Compound; Case; Theory; Remark; Result
5-layer stack of WSe2 in AbA CaC BcB CbC BaB stacking; sites labeled bottom to top, uppercase for anions and lowercase for cations; rev-vdW-DF2; not checked against measurements; "lattice const. (fixed to the 1L value) 3.299 Å; binding energy per pair of adjacent layers 22.63 meV Å⁻²; electrostatic potential step Δφ across the slab (vacuum above minus below) 53.4 mV; 2D sheet polarization normal to the plane (positive toward the top) 0.473 pC/m"
4-layer WS2 with AbA BcB CbC AcA stacking; sites labeled bottom to top, uppercase for anions and lowercase for cations; optB86b-vdW; not checked against measurements; "lattice const. (fixed to the 1L value) 3.168 Å; binding energy per pair of adjacent layers 25.16 meV Å⁻²; electrostatic potential step Δφ across the slab (vacuum above minus below) 0.0 mV; 2D sheet polarization normal to the plane (positive toward the top) 0.000 pC/m"
parallel H-MoTe2 homobilayer along the lateral displacement pathway from AbA BcB to AbA CaC; 4 GPa pressure applied perpendicular to the layers, first letter is the lowest site, anion sites in capitals; LDA; not checked against measurements; "lattice const. (fixed to the 1L value) 3.465 Å; change in the electrostatic potential step (top vacuum minus bottom vacuum) 228.8 mV; switchable out-of-plane polarization P_2D (half the absolute change in dipole per area) 1.013 pC/m; E_barrier for interlayer sliding 68.11 meV per unit cell; barrier height per unit area along the sliding path 6.551 meV Å⁻²; peak interlayer shear stress τ_max 1648 MPa"
monolayer α-In2Se3 (tetrahedral side up) sliding over monolayer α-In2Se3 (tetrahedral side down) from the AbBcA BaCcB to the AbBcA CbAaC configuration; under +4% biaxial strain, stacking listed bottom to top, anions in uppercase; optB86b-vdW; not checked against measurements; "a (fixed at the monolayer value for the given strain) 4.209 Å; 2D elastic stiffness c11 (single layer) 49.6 N/m; 2D elastic stiffness c12 (single layer) 18.8 N/m"
4-layer stack of BN in Ab Bc Cb Ac stacking; sites labeled bottom to top, uppercase for anions and lowercase for cations; LDA; not checked against measurements; "lattice const. (fixed to the 1L value) 2.489 Å; electrostatic potential step Δφ across the slab (vacuum above minus below) 0.0 mV; 2D sheet polarization normal to the plane (positive toward the top) 0.000 pC/m"
4L-MoS2 (AbA/BcB/CaC/BcB); sites labeled bottom to top, uppercase for anions and lowercase for cations; optB86b-vdW; not checked against measurements; "lattice const. (fixed to the 1L value) 3.161 Å; binding energy per pair of adjacent layers 25.22 meV Å⁻²; electrostatic potential step Δφ across the slab (vacuum above minus below) -59.4 mV; 2D sheet polarization normal to the plane (positive toward the top) -0.526 pC/m"
4-layer stack of InSe in AbbA BccB AbbA BaaB stacking; sites labeled bottom to top, uppercase for anions and lowercase for cations; rev-vdW-DF2; not checked against measurements; "lattice const. (fixed to the 1L value) 4.035 Å; binding energy per pair of adjacent layers 15.75 meV Å⁻²; electrostatic potential step Δφ across the slab (vacuum above minus below) -2.9 mV; 2D sheet polarization normal to the plane (positive toward the top) -0.026 pC/m"